Calculated properties

formula & symmetry & system & functional & Drude plasma frequency [eV] \\
\hline
NiRhIr2 & P4/nmm & wavelength: 633, thickness: 10 & r2SCAN, from the optical spectrum & 5.99 \\